r²SCAN+rVV10 gives AlMe3 adsorbed on AlN(0001), with NH2 on three in four of the top Al atoms and NH3 on the rest (not dissociated, surface concentration 1.00E14 cm-2) (remark: the slab has an unscreened polarization field) an adsorbate charge state from Bader charge analysis (net charge, electron gain negative) of 0.00 e and a vacuum level shift upon adsorption of 1.14 eV. r²SCAN+rVV10 gives tetrakis(dimethylamido)hafnium adsorbed on a full inhibitor layer of butylamine (bound by BuNH2 + OH* → C4H10N* + H2O; 4.2 per nm²) on amorphous HfO2 with 6.7 OH/nm² (in-plane cell area 1.19 nm²) (remark: one patch of a glass that a learned potential made) a nearest-neighbor distance from the molecule's N to inhibitor H of 2.50 Å, a z(Hf, precursor) − z(top heavy atom, undisturbed layer) of 1.4 Å and a net Bader charge of the adsorbed molecule of 0.02 e. HSE06//r²SCAN+rVV10 gives atomic Ru on a single SnS2 sheet (1T polytype, isolated adatom) (remark: the same calculation in r2SCAN+rVV10 missed its lab check on barriers; functionals disagree on its spin) an adatom migration barrier for hopping in the most favorable direction of 2.244 eV. HSE06 on r²SCAN geometries predicts that an In atom (bonded to 5 O; 3.60 Å from the defect) at an O vacancy holding one H (charge -1; as H on metal; the missing O was bonded to 3 In and 1 Zn; nearest metals In at 1.7 Å, Zn at 2.1 Å, In at 2.5 Å, In at 2.6 Å and In at 3.4 Å) in amorphous In-Ga-Zn-O (In:Ga:Zn = 5:1:3) (remark: such values missed their lab check, which had only other elements; a learned potential made the glass; it may ionize in a larger cell; metals trap two of the electrons, and in HSE06 such forms are almost never as stable as charge +1) has a C_Q(¹¹⁵In) of -188 MHz. r²SCAN+rVV10//rev-vdW-DF2 predicts that Ru(cyclo[CH2CHCHCHCHCH])(CO)3 adsorbed on Ru(0001) precovered with 7.5 CO per nm² (slab cell with a surface area of 1.59 nm²) (remark: the same calculation in rev-vdW-DF2 missed its lab check on clean surfaces; an adsorbed state may be short-lived; it binds differently on the clean surface) has a shift in adsorption energy vs. the clean surface (positive if weaker) of 0.82 eV. DD-r²SCAN predicts that Y at a substitutional site in Si (lowest formation energy configuration for each q) has a relaxation volume in charge state 0 of 12.0 Å³, a minimum dE_f/dε over defect orientations for biaxial tensile strain in the (001) plane, charge state 0 of -131 meV/%, an upper bound over defect orientations of the formation energy change per unit tensile biaxial strain in the (001) plane, defect charge 0 of -75 meV/%, a strain sensitivity of the defect formation energy under [110] uniaxial tensile stress, signed minimum over orientations (q = 0) of -85 meV/% and a strain derivative of the defect formation energy for uniaxial stress along [110] (tensile strain positive), charge state 0, maximum over defect orientations of -29 meV/%. optB88-vdW//rev-vdW-DF2 predicts that the splitting of surface-bound CNH into surface-bound CN and one hydrogen adatom on the molybdenum/silicon-terminated (110) face of tetragonal MoSi2 (remark: the same calculation in rev-vdW-DF2 missed its lab check) has a transition-state energy relative to the adsorbed reactant of 1.18 eV. harmonic transition-state theory on optB88-vdW//rev-vdW-DF2 gives CCCHO(ads) → CHCC(ads) + O(ads) on the Cu(111) surface (remark: the same calculation in rev-vdW-DF2 missed its lab check on barriers) a log10 of the forward rate coefficient in s⁻¹ at 200 °C of -4.8, a log10 of the forward rate coefficient in s⁻¹ at 300 °C of -1.9, a log10 of the forward rate coefficient in s⁻¹ at 400 °C of 0.1 and a log10 of the reverse rate constant in s⁻¹ at 300 °C, per site at unit coverages of 5.8. rev-vdW-DF2 gives AlMe3 adsorbed on bare Ta(110) (not dissociated, surface concentration 0.81E14 cm-2) (remark: at best metastable, as a reacted form is lower in r2SCAN+rVV10) a closest bonding distance of adsorbate Al to surface Ta of 2.81 Å. PBEsol (partly with r²SCAN force constants) + T-matrix and Boltzmann transport gives Be on In's site in ZnInGaO4 (R3m) (ordered model, charge -1, Be relaxed off the site, no free-carrier scattering, averaged over directions) (remark: the same calculation in r2SCAN missed its lab check on dopants that give free carriers; the defect's scattering is probably a little low; the real, disordered material conducts heat much less well) a lattice thermal conductivity at room temperature for a defect concentration of 1 × 10¹⁷ cm⁻³ of 23.2 W/(m K), a lattice thermal conductivity (LTC) with 1 × 10^18 defects/cm^3 at room temperature of 23.2 W/(m K), a 300 K lattice thermal conductivity at a defect density of 1E19 cm-3 of 22.6 W/(m K), a kph (300 K, defect conc. 1e20 cm⁻³) of 19.0 W/(m K) and a κ_lat(300 K) at a defect concentration of 1×10²¹ cm⁻³ of 10.9 W/(m K). ωB97X-D3(BJ) predicts that gaseous SiCl2BrI⁺ (doublet, cation of: bromodichloroiodosilane) has a Si Hirshfeld charge of 0.35 e, a Hirshfeld charge on each Cl atom of 0.03 e, a Br Hirshfeld charge of 0.16 e, an I Hirshfeld charge of 0.42 e, a Hirshfeld spin population on the Si atom of 0.01 and an integrated spin density on each Cl atom (Hirshfeld partitioning) of 0.00. r²SCAN-D4//ωB97X-D3(BJ) gives the gas-phase EI fragmentation In(OSiH3) + e⁻ → [SiH3O]⁺ (rearrangement ion) + In + 2e⁻ (remark: not checked against measurements) a thermochemical onset at 0 K of 10.69 eV.